DFT results

orthorhombic ordered Ga0.5Al0.5N (No. 26) | DFT-HSE06 | minimum vertical separation between the two lowest conduction bands near the CBM (HSE06, up to 5 eV): 2.14 eV
CaScAl3O7 (Cc) | DFT-HSE06 | minimum vertical separation between the two lowest conduction bands near the CBM (HSE06, up to 5 eV): 0.96 eV
orthorhombic ordered Mg0.7Zn0.3O (No. 59), carriers: electrons | DFT-HSE06 | minimum vertical separation between the two lowest conduction bands near the CBM (HSE06, up to 5 eV): 0.47 eV
Cd3In3As2PSe3 (Cm), carriers: electrons | DFT-HSE06 | minimum vertical separation between the two lowest conduction bands near the CBM (HSE06, up to 5 eV): 1.42 eV
trigonal Sc2Ga4O9 (No. 165) | DFT-HSE06 | minimum vertical separation between the two lowest conduction bands near the CBM (HSE06, up to 5 eV): 1.15 eV
monoclinic GeO(SeO4) (No. 15) | DFT-HSE06 | minimum vertical separation between the two lowest conduction bands near the CBM (HSE06, up to 5 eV): 1.45 eV
BaGeSiO5 (P21/c), carriers: electrons | DFT-HSE06 | minimum vertical separation between the two lowest conduction bands near the CBM (HSE06, up to 5 eV): 0.70 eV
Tl2GeO3 (C2/c), carriers: electrons | DFT-HSE06 | minimum vertical separation between the two lowest conduction bands near the CBM (HSE06, up to 5 eV): 0.02 eV
CdGa2O4 (R-3m) | DFT-HSE06 | minimum vertical separation between the two lowest conduction bands near the CBM (HSE06, up to 5 eV): 2.95 eV
orthorhombic yttrium arsenate (No. 63) | DFT-HSE06 | minimum vertical separation between the two lowest conduction bands near the CBM (HSE06, up to 5 eV): 0.84 eV
trigonal PtTiS4 (No. 164), carriers: electrons | DFT-HSE06 | minimum vertical separation between the two lowest conduction bands near the CBM (HSE06, up to 5 eV): 1.33 eV
InGaO3 II | DFT-HSE06 | minimum vertical separation between the two lowest conduction bands near the CBM (HSE06, up to 5 eV): 1.89 eV